With r²SCAN+rVV10, we obtain for MgRb2Se2 (Ibam) a me* (DOS) of 0.27 m_0, a Nc at 300 K of 3.6e+18 per cm³, a CB1–CB2 separation of 1.58 eV, a hole eff. mass of 1.9 m_0, a valence-band density-of-states effective mass of 2.1 m_0 and an effective valence band density of states (300 K) of 7.6e+19 per cm³.
With r²SCAN+rVV10, we obtain for C3H6N14O2 (P-1) a me* (DOS) of 10 m_0, a Nc at 300 K of 8.2e+20 per cm³, a CB1–CB2 separation of 0.00 eV, a hole eff. mass of 8.0 m_0, a valence-band density-of-states effective mass of 7.9 m_0 and an effective valence band density of states (300 K) of 5.6e+20 per cm³.
With r2SCAN, we obtain for Al2Sc13 (P-1) a scandium 3d density of states at the Fermi energy per eV per scandium atom of 0.96 and an aluminum 3p density of states at the Fermi energy per eV per aluminum atom of 0.29.
Calculations on B2MoNb (Pmc21) with r2SCAN (remark: metallic, and in good metals electrons carry most of the heat) yield a κel at 300 K from the Wiedemann–Franz relation of 29 W/m·K, a ratio of bulk modulus to shear modulus of 1.58, a longitudinal sound velocity vL of 8.25 km/s, a speed of sound (transverse waves) of 4.84 km/s, a vm of 5.36 km/s, a θD of 721 K and a κ_min of 2.0 W/m·K.
Calculations on Fe3Mo2Si (P63/mmc) with r2SCAN yield a C11 of 409 GPa, a C12 of 145 GPa, a C13 of 119 GPa, a C33 of 380 GPa and a C44 of 110 GPa.
With r2SCAN, we obtain for CFTS (Cu2FeSnS4) (P-42m) a copper 3d density of states at the Fermi energy per eV per copper atom of 0.004, an iron 3d density of states at the Fermi energy per eV per iron atom of 0.063, a tin 5s density of states at the Fermi energy per eV per tin atom of 0.006, a tin 5p density of states at the Fermi energy per eV per tin atom of 0.003 and a sulfur 3p density of states at the Fermi energy per eV per sulfur atom of 0.004.
Calculations on Ag2Cl8NpSr (P-1) with r²SCAN+U yield a cell volume per atom of 29 Å³/atom.
Calculations on CrNpOSe2 (C2/m) with HSE06 yield a calculated band gap Eg of 0.2 eV.
With r2SCAN, we obtain for Al3C3Ti4V2 (C2/c) a titanium 3d density of states at the Fermi energy per eV per titanium atom of 0.65, a vanadium 3d density of states at the Fermi energy per eV per vanadium atom of 1.02, an aluminum 3p density of states at the Fermi energy per eV per aluminum atom of 0.11 and a carbon 2p density of states at the Fermi energy per eV per carbon atom of 0.032.
Calculations on MgO6PoRa2 (Fm-3m) with r2SCAN yield a zz component of the Ra electric-field-gradient tensor in its principal axis system of 0.00 ×10²¹ V/m², a zz component of the Mg electric-field-gradient tensor in its principal axis system of 0.00 ×10²¹ V/m², a zz component of the Po electric-field-gradient tensor in its principal axis system of 0.00 ×10²¹ V/m², a zz component of the O electric-field-gradient tensor in its principal axis system of 12.8 ×10²¹ V/m², an O-site field-gradient asymmetry parameter of 0.00 and a magnitude of CQ(O) of 7.93 MHz.
Calculations on NbSc5 (Cmmm) with r2SCAN yield an interband ε2 at 0.5 eV of 73, an interband ε2 at 0.75 eV of 58, an interband ε2 at 1 eV of 45, an interband ε2 at 1.25 eV of 32, an interband ε2 at 1.5 eV of 25 and an interband ε2 at 2 eV of 15.
Calculations on HfInSc14 (P4/mmm) with r2SCAN yield a magnetic moment of 0.0 μB/atom.
Calculations on Al3CuTi2 (R-3m) with r2SCAN yield an electronic DOS at the Fermi energy of 0.40 per eV per atom.
With r2SCAN, we obtain for CPdTi3 (Cmcm) a wavelength of the reflectance dip of 420 nm and a minimum reflectance of the dip of 40 %.
With r2SCAN, we obtain for Ga4IrRu2Sr (R-3m) (remark: metallic, and in good metals electrons carry most of the heat) a ratio of bulk modulus to shear modulus of 1.92, a longitudinal sound velocity vL of 4.50 km/s, a speed of sound (transverse waves) of 2.49 km/s, a vm of 2.78 km/s, a θD of 317 K and a κ_min of 0.77 W/m·K.
With r²SCAN+rVV10, we obtain for S2TeY2 (Immm) a per-atom electron population of the occupied Y(4d) states of 1.8, a per-atom electron population of the occupied Te(5s) states of 1.7, a centroid of the occupied Te 5s PDOS (E_VBM = 0) of -9.76 eV, a per-atom electron population of the occupied Te(5p) states of 4.7, a centroid of the occupied Te 5p PDOS (E_VBM = 0) of -1.16 eV and a per-atom electron population of the occupied S(3p) states of 4.7.
Calculations on InAlSb2 (I-42d) with r²SCAN+rVV10 yield a magnitude of CQ(Al) of 0.670 MHz, a max. NQR freq. (Al) of 0.201 MHz, a zz component of the Sb electric-field-gradient tensor in its principal axis system of -5.34 ×10²¹ V/m², a Sb-site field-gradient asymmetry parameter of 0.80, a magnitude of CQ(Sb) of 70.1 MHz and a max. NQR freq. (Sb) of 19.2 MHz.
With r2SCAN, we obtain for Ir2ZnIn (Fm-3m) an average QTAIM atomic volume of Ir of 18.9 Å^3, an average QTAIM atomic volume of Zn of 10.3 Å^3 and an average QTAIM atomic volume of In of 12.7 Å^3.
With r²SCAN+rVV10, we obtain for C2H7N3O3 (Pna21) a calculated direct band gap of 3.46 eV.
With r²SCAN+rVV10, we obtain for C28H10F10 (P-1) a calculated direct band gap of 2.64 eV.
Calculations on LaO8Sr3Ti2 (P1) with r²SCAN+U yield a magnetic moment of 0.0 μB/atom.
Calculations on C3Ga3Mn4Sc2 (C2/c) with r2SCAN yield a magnetic moment of 0.1 μB/atom.
With r²SCAN+rVV10, we obtain for BiCsI6In2 (R3) a convex hull distance ΔE_hull of 95 meV/atom, a crystal binding energy relative to isolated atoms of 2.45 eV/atom, a mass density of 4.70 g/cm³ and a formation energy with SOC of -0.677 eV/atom.
Calculations on Au4Ba2Si3Zn (P-4m2) with r2SCAN yield a modulus of rigidity of 34.9 GPa, a Young modulus of 91.5 GPa, a Poisson's ratio of 0.31, a mass density of 9.36 g/cm³, a bulk modulus of 81.0 GPa and a universal anisotropic index of 0.56.